{"compound": "Mg4SiGeSe8", "space_group": "#216", "method": "CAM-B3LYP", "calculated VBM–CBM gap [eV]": 3.1}
{"compound": "CsHg2InSe4", "space_group": "#23", "system": "Au_{Hg} defect, substitution level 1/8", "method": "r²SCAN", "total spin moment per cell [Bohr magnetons]": 1, "largest single-site spin moment (m_max) [Bohr magnetons]": 0.213}
{"compound": "MgMnVP2O8F2", "space_group": "#2", "method": "vdW-DF-cx", "largest single-site spin moment (m_max) [Bohr magnetons]": 4.036}
{"compound": "Sc3Co2Ga", "space_group": "P4/mmm", "system": "Ni substituting for Co, 1 in 8", "method": "r²SCAN", "N(E) within ~0.4 eV of E_F [states/eV per atom]": 0.425, "spin polarization near E_F [%]": 23.48, "total spin moment per cell [Bohr magnetons]": 4.465, "largest single-site spin moment (m_max) [Bohr magnetons]": 1.282}
{"compound": "ScTlIn2Cl6", "space_group": "#146", "method": "DD-r2SCANH", "calculated maximum bandgap in the neighbourhood of the Fermi energy [eV]": 4.903, "calculated HOMO-LUMO energy gap ΔE_HL [eV]": 4.903}
{"compound": "Zr3ON", "space_group": "#161", "method": "SCAN", "N(E) within ~0.4 eV of E_F [states/eV per atom]": 0.414}
{"compound": "Cd2Mn3O8", "space_group": "#12", "system": "S_{O} defect (site 1 of 3), substitution level 1/16", "method": "PBEsol", "remark": "not the ground state", "calculated maximum bandgap in the neighbourhood of the Fermi energy [eV]": 0.754, "calculated HOMO-LUMO energy gap ΔE_HL [eV]": 0.754}
{"compound": "barium iron tantalate", "space_group": "#123", "method": "HSE06", "remark": "not the ground state", "N(E) within ~0.4 eV of E_F [states/eV per atom]": 0.002, "largest single-site spin moment (m_max) [Bohr magnetons]": 4.177}